Calculated properties

crystal & space group & case & theory & remark & formation energy [eV] \\
\hline
SnGeSSe & R3m, No. 160 & neutral Se antisite on the Sn site, 28-atom cell, from the pure elements & LAK & doubtful: it includes the strain energy of another functional's geometry & 1.25 \\
Cd$_{8}$S$_{4}$Se$_{3}$Te & Pm, No. 6 & neutral S antisite on the Se site (site 3 of 3), 32-atom cell, from the pure elements & r²SCAN & doubtful: it includes the strain energy of another functional's geometry & -0.02 \\
Te$_{5}$Se$_{7}$ & P1, No. 1 & neutral vacancy on the Te sublattice (site 2 of 5), 36-atom cell, Se-rich & PBEsol+D3(BJ) & doubtful: it includes the strain energy of another functional's geometry & 1.22 \\
Mg$_{3}$CdZn$_{2}$O$_{6}$ & P3m1, No. 156 & neutral Zn antisite on the Mg site (site 2 of 3), 36-atom cell, from the pure elements & SevenNet-l3i5 (machine-learned potential) & - & 2.39 \\
La$_{3}$YO$_{6}$ & P3m1, No. 156 & neutral vacancy on the O sublattice (site 4 of 6), 30-atom cell, from the pure elements & GGA-PBE & - & 6.59 \\
ZnV$_{2}$O$_{6}$ & C2, No. 5 & neutral vacancy on the Zn sublattice, 36-atom cell, from the pure elements & GGA-PBE & - & 6.24 \\
ScInSi2O7 & C2 & neutral Si vacancy, 33-atom cell, from the pure elements & GGA-PBEsol & - & 15.44 \\
FeVTe$_{4}$ & P-6m2, No. 187 & neutral vacancy on the Fe sublattice, 24-atom cell, from the pure elements & PET-OMat-S (machine-learned potential) & doubtful: it includes the strain energy of another functional's geometry & 0.54 \\
RuCoPd$_{2}$Si$_{8}$ & P2/m, No. 10 & neutral Si antisite on the Pd site (site 1 of 2), 24-atom cell, from the pure elements & PET-OMat-S (machine-learned potential) & doubtful: it relaxed to a cell whose proportions differ from the given one's by over 8% & 1.83 \\
rutile RuO$_{2}$ & - & neutral vacancy on the Ru sublattice, 24-atom cell, O-rich & GGA-PBEsol & - & -0.56 \\
Hf$_{2}$TiVO$_{8}$ & P2/m, No. 10 & neutral vacancy on the O sublattice (next to 2 Hf and 1 V), 24-atom cell, from the pure elements & GGA-PBEsol & - & 5.56 \\
Mg14AlBi & P-6m2 & neutral magnesium-site vacancy (VMg) (next to 2 Al and 10 Mg), pure-element reservoirs, 32-atom supercell & PBE+D3(BJ) & doubtful: it includes the strain energy of another functional's geometry & 0.97 \\
β-GaS & P63/mmc & neutral Li interstitial, 32-atom cell, Ga-rich & PBE+D3(BJ) & - & -0.46 \\
Sr2PtAgAs2 & P-6m2 & neutral Pt-on-Ag antisite, 24-atom cell, from the pure elements & GGA-PBE & doubtful: it includes the strain energy of another functional's geometry & -0.78 \\
AuCd & R-3m, No. 166 & neutral Cd antisite on the Au site, 32-atom cell, Au-rich & revPBE+D3(BJ) & doubtful: it includes the strain energy of another functional's geometry & 0.28 \\
TaMoSe$_{4}$ & P-6m2, No. 187 & neutral Mo antisite on the Ta site, under -0.75% of biaxial strain in the (0001) plane, 24-atom cell, from the pure elements & PBE+D3(BJ) & - & 0.27 \\
SrCu$_{2}$Ge$_{2}$ & I4/mmm, No. 139 & neutral vacancy on the Cu sublattice, 25-atom cell, from the pure elements & GGA-PBEsol & - & 0.95 \\
rock-salt LiF & - & neutral vacancy on the F sublattice, 32-atom cell, Li-rich & LDA & doubtful: it includes the strain energy of another functional's geometry & 1.19 \\
TiSnS$_{2}$Se$_{2}$ & P3m1, No. 156 & neutral Sn antisite on the Ti site, 24-atom cell, from the pure elements & PBE+D3(BJ) & - & 2.75 \\
BP & Imm2, No. 44 & neutral Li at an interstitial site, under -1.2% of biaxial strain in the (110) plane, 32-atom cell, B-rich & PBE+D3(BJ) & doubtful: it includes the strain energy of another functional's geometry & 1.60 \\
rock-salt ZrN & Fm-3m & neutral C interstitial, 32-atom cell, N-rich & GGA-PBEsol & - & 4.32 \\
SnSe$_{2}$ & - & neutral vacancy on the Sn sublattice in a sheet, 36-atom cell, Se-rich & MACE-MPA-0+D3(BJ) (machine-learned potential) & - & 2.52 \\
Nb2W3Mo2 & R3m & neutral W-on-Mo antisite (next to 4 Nb and 4 W), 28-atom cell, from the pure elements & GGA-PBE & doubtful: it includes the strain energy of another functional's geometry & 0.09 \\
MnO & R-3m & neutral Mn vacancy, 28-atom cell, O-rich & GGA-PBEsol & - & -2.78 \\